Simulation summary

clean Mo(110), surface Mo atom (bonded to 10 Mo, and to C and Al of the adsorbate; 0.1 Å above the adsorbate-free surface's top heavy atom) beside intact adsorbed AlHMe2, coverage 0.89 per nm²; r²SCAN+rVV10 (remark: partly dissociated, with a bond stretched by over 18%; at best metastable, as a reacted form is lower); minimum Mo–Mo bond length: 2.68 Å; d_max(Mo–Mo): 3.25 Å; distance from surface Mo to the bonded C atom of the adsorbate: 2.33 Å; distance from surface Mo to the bonded Al atom of the adsorbate: 2.66 Å